Within HSE, MgZrIrIn in F4̄3m (+3% equibiaxial strain in (001)) is found to have a calculated band gap of 1.0 eV.
Within GGA-PBEsol, GaSb in Fm3̄m is found to have a density of states within about 0.2 eV of the Fermi level of 0.556 states/eV per atom, a mean Fermi velocity of 11.74 10⁵ m/s and an energy relative to the zinc blende structure of 151.4 meV/atom.